low-density a-InGaZnO₄ (ρ = 4.75 g/cm³), In atom (neighbours O at 2.03, 2.08, 2.10, 2.27 and 2.34 Å; nearest metal Zn at 2.93 Å; 2.61 Å from the defect) at interstitial H (charge +1; as a hydroxyl; nearest metals In at 2.6 Å, In at 2.6 Å, In at 3.0 Å, Ga at 3.0 Å and Zn at 3.3 Å) by LAK on r2SCAN geometries (remark: such values missed their lab check, which had only other elements; a learned potential made the glass) → indium-115 quadrupolar coupling C_Q -360 MHz, quadrupolar asymmetry parameter ηQ 0.80
gas-phase reaction ZrCl3(OEt) → ZrHCl3 + MeCHO by ωB97M(2)//PBE0-D3(BJ) (remark: not checked against measurements) → reaction enthalpy change, ΔH_rxn (298 K) 274.3 kJ/mol
gaseous SiPh, name: phenylsilicon by binary-encounter-Bethe (BEB) theory on Hartree-Fock orbitals with an ωB97M-V threshold (remark: not checked against measurements) → total electron-impact ionization cross section Q_ion(8 eV) 0.440 Å², total electron-impact ionization cross section Q_ion(10 eV) 1.09 Å², total electron-impact ionization cross section Q_ion(12 eV) 2.46 Å², total electron-impact ionization cross section Q_ion(15 eV) 4.41 Å², total electron-impact ionization cross section Q_ion(20 eV) 7.74 Å², total electron-impact ionization cross section Q_ion(30 eV) 12.4 Å²
oxygen vacancy (V_O) in amorphous indium gallium oxide with In:Ga = 1:1, independent structural model 4 with 180 atoms by DD-PBE0 + transition-state theory with r2SCAN prefactors (remark: a learned potential made the glass; not checked against measurements; corrected for the glass's own relaxation) → log₁₀(D / cm² s⁻¹) in charge state +2 at 100 °C -22.9, log₁₀(D / cm² s⁻¹) in charge state +2 at 200 °C -18.2, log₁₀(D / cm² s⁻¹) in charge state +2 at 300 °C -15.2, log₁₀(D / cm² s⁻¹) in charge state +2 at 400 °C -13.1
gas-phase dissociative electron attachment e⁻ + BH2(vinyl) → BH(vinyl) + H⁻ by CCSD(T)//ωB97X-D3(BJ) (remark: not checked against measurements) → reaction threshold energy from thermochemistry at 0 K 3.72 eV
isolated Co⁰–Cd⁰ atom pair, state: lowest found, ratio: interaction energy / unscreened nuclear repulsion energy by scalar-relativistic r2SCAN (remark: not checked against measurements; r2SCAN's free Co atom has a configuration that isn't the lowest in CCSD(T)) → screening function φ(1 Å) 0.00773, screening function φ(1.1 Å) 0.00552, screening function φ(1.2 Å) 0.00391, screening function φ(1.3 Å) 0.00275, screening function φ(1.4 Å) 0.00194, screening function φ(1.5 Å) 0.00134
atomic oxygen on Ru(0001), oxygen coverage of 1.7 nm⁻², most stable position by r2SCAN+rVV10 on rescaled rev-vdW-DF2 geometries (remark: the same calculation in rev-vdW-DF2 missed its lab check on pure metals) → adsorption energy of O relative to H₂O(g) − H₂(g) (negative = exothermic) -0.68 eV
bare amorphous HfO2, ligand transfer O* + Hacnac → O-H* + acnac* (acnac = 4-iminopent-2-en-2-olate), which hands acnac to a top Hf atom (originally bonded to 5 O), 1.19 nm² cell by rev-vdW-DF2//r2SCAN+rVV10 (remark: not checked against measurements; one patch of a glass that a learned potential made) → Ea from the adsorbed state 0.41 eV, ETS − E_separated reactants -1.79 eV, backward reaction barrier 0.00 eV
CO₂ on Al-terminated Al₃Ta(110) by detailed balance with unit sticking on rev-vdW-DF2 (remark: this method missed its lab check on binding energies) → desorption rate constant at 200 °C, log10(k/s⁻¹) 6.2, desorption rate constant at 300 °C, log10(k/s⁻¹) 8.0, desorption rate constant at 400 °C, log10(k/s⁻¹) 9.2
amorphous Si3N4 with 4.3 NH2 and 4.3 NH per nm², reaction N-H* + Hf(NO3)4 → N-Hf(NO3)3* + HNO3 at a full inhibitor layer of acetylacetone (enol) (bound by Hacac + NH2* → C5H7O2* + NH3; 3.4 per nm²), 1.16 nm² cell, gas at 10 Pa by transition-state theory on rev-vdW-DF2//r2SCAN+rVV10 (remark: not checked against measurements; from a constrained structure, not a true saddle; its edge-sharing tetrahedra may be unusually reactive; one patch of a glass that a learned potential made; the final products' energy is unknown; the slab has a lower form; with estimated vibrations) → log10 of the net turnover frequency in s⁻¹ at 150 °C, neglecting competing reactions -51.3, log10 of the net turnover frequency in s⁻¹ at 250 °C, neglecting competing reactions -42.1, log10 of the net turnover frequency in s⁻¹ at 350 °C, neglecting competing reactions -35.9
gaseous Mo(CO)(NH3)⁻, quartet, anion of: ammine(carbonyl)molybdenum by ωB97X-D3(BJ) → interatomic distance d(Mo-C) 1.960 Å, interatomic distance d(Mo-N) 2.292 Å, C–Mo–N angle 180 °
parallel bilayer of SnS2 on H-MoTe2 in AbA BcA stacking, stacking listed bottom to top, anions in uppercase, layers strained to a common in-plane lattice constant by DFT (LDA) (remark: not checked against measurements) → valence-band maximum (VBM) vs. vacuum above the slab -5.569 eV, conduction-band minimum (CBM) measured from the upper-surface vacuum level -5.167 eV